DFT results

| compound | symmetry | theory | DOS within ~0.4 eV of E_F [states/eV per atom] | spin polarization near the Fermi level [%] | max. atomic spin moment m_s [Bohr magnetons] |
|---|---|---|---|---|---|
| Ru5RhCo10 | No. 21 | GGA-PBEsol | 1.487 | -1.67 | 1.072 |